Calculations on one HF molecule in hydrogenated amorphous carbon (a-C:H) with 36% H (modelled as C96H54) (at one cell's bottleneck, in a ring of 17 C atoms, centred 1.6 Å from the nearest atom of the undisturbed glass, closest contact F to H 1.91 Å) with r2SCAN+rVV10 (remark: the glass is a bond-switching model) yield a jump distance of 4.5 Å, a largest net host-atom displacement for the hop across the barrier of 0.2 Å, a barrier height of that single hop above the higher of its two minima, at coarser numerical settings of 0.87 eV and a hopping barrier for that one jump from its deeper minimum, using coarser settings of 1.05 eV.

With r2SCAN+rVV10, we obtain for one triplet O2 molecule in amorphous hydrogenated silicon carbide (a-SiC:H) containing 42 at.% hydrogen (Si$_{40}$C$_{44}$H$_{60}$ model) (single-cell bottleneck, center-to-nearest-atom distance 1.3 Å in the pristine glass, closest approach 2.06 Å between O and H) (remark: the glass is a bond-switching model; the search can miss sites where the gas takes an electron or reacts) a jump distance of 7.2 Å, a largest net host-atom displacement for the hop across the barrier of 0.5 Å, a barrier height of that single hop above the higher of its two minima, at coarser numerical settings of 0.87 eV and a hopping barrier for that one jump from its deeper minimum, using coarser settings of 1.01 eV.

Calculations on one Kr atom in AlN in the amorphous state (passing through the bottleneck of one cell (ring of 5 Al and 5 N), centred 1.48 Å from the nearest atom of the undeformed glass, tightest contact Kr to Al at 2.50 Å) with r2SCAN+rVV10 (remark: a learned potential made the glass; bonds of the glass change; a lower path may be missing) yield a jump distance of 4.4 Å, a largest net host-atom displacement for the hop across the barrier of 1.5 Å, a barrier height of that single hop above the higher of its two minima, at coarser numerical settings of 2.08 eV and a hopping barrier for that one jump from its deeper minimum, using coarser settings of 3.24 eV.

Calculations on one NH3 molecule in 7 at.% F-doped silica glass (SiOF) modeled as Si$_{36}$F$_{8}$O$_{68}$ (passing through a ring of 8 Si and 8 O at one periodic cell's bottleneck, centred 2.28 Å from the nearest atom of the undisturbed structure, closest contact 2.07 Å between H of the gas and O of the glass) with r2SCAN+rVV10 (remark: the glass is a bond-switching model) yield a jump distance of 3.2 Å, a largest net host-atom displacement for the hop across the barrier of 0.3 Å, a barrier height of that single hop above the higher of its two minima, at coarser numerical settings of 0.22 eV and a hopping barrier for that one jump from its deeper minimum, using coarser settings of 0.53 eV.

With r2SCAN+rVV10, we obtain for one He atom in amorphous Al3O3N (at one cell's bottleneck, in a ring of 5 Al, 1 N and 4 O atoms, centred 0.96 Å from the nearest atom of the undisturbed glass, closest contact He to Al 2.10 Å) (remark: a learned potential made the glass; bonds of the glass change) a jump distance of 2.9 Å, a largest net host-atom displacement for the hop across the barrier of 0.2 Å, a barrier height of that single hop above the higher of its two minima, at coarser numerical settings of 0.03 eV and a hopping barrier for that one jump from its deeper minimum, using coarser settings of 0.37 eV.

With r2SCAN+rVV10, we obtain for one H2 molecule in densified non-crystalline SiO$_{2}$ (passing through a ring of 10 Si and 10 O at one periodic cell's bottleneck, centred 2.13 Å from the nearest atom of the undisturbed structure, closest contact 2.19 Å between H of the gas and O of the glass) (remark: the glass is a bond-switching model) a jump distance of 4.5 Å, a largest net host-atom displacement for the hop across the barrier of 0.2 Å, a barrier height of that single hop above the higher of its two minima, at coarser numerical settings of 0.40 eV and a hopping barrier for that one jump from its deeper minimum, using coarser settings of 0.63 eV.

Calculations on one N2 molecule in hydrogenated amorphous silicon nitride (SiN:H) with 20% H (modelled as Si44N62H26) (at one cell's bottleneck, in a ring of 7 Si and 7 N atoms, centred 1.82 Å from the nearest atom of the undisturbed glass, closest contact N to H 2.21 Å) with r2SCAN+rVV10 (remark: the glass is a bond-switching model; for the intact gas, which may also react with the glass) yield a jump distance of 5.9 Å, a largest net host-atom displacement for the hop across the barrier of 0.9 Å, a barrier height of that single hop above the higher of its two minima, at coarser numerical settings of 1.31 eV and a hopping barrier for that one jump from its deeper minimum, using coarser settings of 2.03 eV.

Calculations on one CO molecule in amorphous SiOCN with 11% H (modelled as Si40O40N18C10H14) (at one cell's bottleneck, in a ring of 11 Si, 1 C, 3 N and 7 O atoms, centred 2.24 Å from the nearest atom of the undisturbed glass, closest contact C to H 2.34 Å) with r2SCAN+rVV10 (remark: the glass is a bond-switching model; for the intact gas, which may also react with the glass) yield a jump distance of 7.0 Å, a largest net host-atom displacement for the hop across the barrier of 0.2 Å, a barrier height of that single hop above the higher of its two minima, at coarser numerical settings of 0.39 eV and a hopping barrier for that one jump from its deeper minimum, using coarser settings of 0.45 eV.

Calculations on one CH4 molecule in SiBCN glass (H atomic fraction 8%, model stoichiometry Si$_{28}$B$_{24}$N$_{54}$C$_{8}$H$_{10}$) (one simulation cell's bottleneck, Si7B2N9 ring, centered 1.58 Å from the closest atom of the pristine glass, closest contact H···H = 1.57 Å) with r2SCAN+rVV10 (remark: the glass is a bond-switching model; for the intact gas, which may also react with the glass) yield a jump distance of 1.5 Å, a largest net host-atom displacement for the hop across the barrier of 0.2 Å, a barrier height of that single hop above the higher of its two minima, at coarser numerical settings of 0.01 eV and a hopping barrier for that one jump from its deeper minimum, using coarser settings of 0.16 eV.

With r2SCAN+rVV10, we obtain for one triplet O2 molecule in HfSiO$_{4}$ in the amorphous state (site: one cell's bottleneck, ring: 3 Hf, 4 Si, 7 O, center to nearest atom of undisturbed glass: 1.88 Å, shortest contact: O–O 2.37 Å) (remark: a learned potential made the glass; bonds of the glass change; the search can miss sites where the gas takes an electron or reacts; the energy may include a settling of the glass) a jump distance of 6.9 Å, a largest net host-atom displacement for the hop across the barrier of 0.4 Å, a barrier height of that single hop above the higher of its two minima, at coarser numerical settings of 0.95 eV and a hopping barrier for that one jump from its deeper minimum, using coarser settings of 1.56 eV.

Calculations on one NO molecule in borophosphosilicate glass with three B and two P to 14 Si (modelled as Si28B6P4O75) (at one cell's bottleneck, in a ring of 7 Si, 1 B, 3 P and 11 O atoms, centred 2.27 Å from the nearest atom of the undisturbed glass, closest contact O to O 2.57 Å) with r2SCAN+rVV10 (remark: the glass is a bond-switching model; the search can miss sites where the gas takes an electron or reacts) yield a jump distance of 5.1 Å, a largest net host-atom displacement for the hop across the barrier of 0.4 Å, a barrier height of that single hop above the higher of its two minima, at coarser numerical settings of 0.30 eV and a hopping barrier for that one jump from its deeper minimum, using coarser settings of 0.48 eV.

Calculations on one He atom in OSG network (SiCOH) of composition Si$_{32}$C$_{16}$O$_{48}$H$_{32}$ whose bridging units are 25% CH$_{2}$ (passing through a ring of 7 Si and 7 O at one periodic cell's bottleneck, centred 2.46 Å from the nearest atom of the undisturbed structure, closest contact 2.52 Å between He of the gas and O of the glass) with r2SCAN+rVV10 (remark: the glass is a bond-switching model) yield a jump distance of 4.5 Å, a largest net host-atom displacement for the hop across the barrier of 0.1 Å, a barrier height of that single hop above the higher of its two minima, at coarser numerical settings of 0.10 eV and a hopping barrier for that one jump from its deeper minimum, using coarser settings of 0.11 eV.